{"compound": "cleavage of Si-O in Si(OH)3-OB(OH)2 (cluster model for borosilicate glass) by HF2⁻/NH4⁺ in aqueous media", "system": "3 further explicit waters, etchant at 1 mol/L, its parts already together, associative path", "method": "LC-ωPBE-D3(BJ)/SMD//B3LYP-D4", "remark": "this method missed its lab check", "complexation free energy at 25 °C (reactant complex minus separated reactants) [kJ/mol]": 8.8, "ΔG_TS1 relative to the sum of the isolated reactants (Si–F bond making, T = 25 °C) [kJ/mol]": 43.6, "G(first intermediate, adduct) − G(separated reactants) at 25 °C [kJ/mol]": 26.8, "Gibbs free energy of TS2 (2 H transfers) relative to the separated reactants at 25 °C [kJ/mol]": 37.8, "Gibbs free energy of the second intermediate (adduct) relative to the separated reactants at 25 °C [kJ/mol]": 32.8, "G(TS3, Si-O breaking) − ΣG(isolated reactants) at 25 °C [kJ/mol]": 39.1}
{"compound": "Si–O bond-breaking reaction in the etching of SiO2 by aqueous HF2⁻ with NH4⁺, modeled by the Si(OSiH3)2(OH)-OH cluster", "system": "3 further explicit waters, etchant at 1 mol/L, its parts already together, associative path", "method": "LC-ωPBE-D3(BJ)/SMD//B3LYP-D4", "remark": "this method missed its lab check", "complexation free energy at 25 °C (reactant complex minus separated reactants) [kJ/mol]": 11.0, "ΔG_TS1 relative to the sum of the isolated reactants (Si–F bond making, T = 25 °C) [kJ/mol]": 53.2, "G(first intermediate, adduct) − G(separated reactants) at 25 °C [kJ/mol]": 39.1, "Gibbs free energy of the second transition state (H transfer) relative to the separated reactants at 25 °C [kJ/mol]": 58.6, "Gibbs free energy of the second intermediate (adduct) relative to the separated reactants at 25 °C [kJ/mol]": 30.4, "G(INT3, adduct) − G(separated reactants) at 25 °C [kJ/mol]": 36.2}